Computed values

With r2SCAN on HSE06 geometries, we obtain for C on O's site next to Sr on Hf's site in monoclinic HfO2 [P21/c] (charge -1, spin 1/2, on the O site with 3 Hf at a mean 2.08 Å, about C1 symmetry, nucleus: Hf with 6 O at 2.02 to 2.29 Å and 1 C at 2.25 Å, 2.25 Å from the atom with the most spin) (remark: the isotropic part lacks core polarization) a ¹⁷⁷Hf Fermi contact hyperfine interaction of -29.3 MHz and an axial part (A∥ − A_iso)/2 of the ¹⁷⁷Hf hyperfine tensor of 0.96 MHz.